Task: estimate the HSE06 result for MnFeScO4 in Imma.
Answer: calculated energy band gap 2.33 eV

Task: estimate the PBE result for Cr1 Rb1 Te3 in #194.
Answer: total magnetic moment per atom 0.00 μ_B/atom

Q: What does r²SCAN+U give for Cs4 F4 Ni1 O1 in #139?
A: The mass per unit volume is 4.92 g/cm3.

Task: estimate the PBE result for LaTaO4 in Cmc21.
Answer: mass per unit volume 7.56 g/cm3, signed distance to the hull of all other phases (positive above) 10 meV atom⁻¹ and cohesive energy 7.37 eV per atom

Q: What does r²SCAN+rVV10 give for CaSiAs2 in I-42d?
A: The mass per unit volume is 3.82 g/cm3, the signed distance to the hull of all other phases (positive above) is 74 meV atom⁻¹ and the cohesive energy is 3.99 eV per atom.

Q: What does r2SCAN give for In1 Mn1 Ni4 in #186?
A: The mass per unit volume is 8.81 g/cm3, the signed distance to the hull of all other phases (positive above) is 74 meV atom⁻¹, the cohesive energy is 4.17 eV per atom and the electronic density of states at the Fermi level N(E$_{F}$) is 1.10 per eV per atom.

Q: What does PBE give for SrB2O4 in C2?
A: The total magnetic moment per atom is 0.00 μ_B/atom.

Q: What does r²SCAN+D4 give for HgPtO2 in P21/c?
A: The mass per unit volume is 11.98 g/cm3 and the signed distance to the hull of all other phases (positive above) is 67 meV atom⁻¹.

Task: estimate the r²SCAN+U result for O1-CoO$_{2}$.
Answer: total magnetic moment per atom 0.00 μ_B/atom

Q: What does r²SCAN+rVV10 give for Br3 Pb1 Rb1 in #63?
A: The mass per unit volume is 4.98 g/cm3 and the cohesive energy is 3.11 eV per atom.

Q: What does r2SCAN give for B1 C5 La1 in #63?
A: The B$_{0}$ is 165 GPa.

Q: What does r2SCAN give for LiFe2As2 in P21?
A: The mass per unit volume is 4.83 g/cm3, the signed distance to the hull of all other phases (positive above) is 106 meV atom⁻¹, the cohesive energy is 3.56 eV per atom and the electronic density of states at the Fermi level N(E$_{F}$) is 0.06 per eV per atom.